We ran DFT (r2SCAN) on tetragonal BaO2(110) surface in I4/mmm, no. 139 (10.7 Å thick) and found that its calculated minimum direct band gap is 2.926 eV.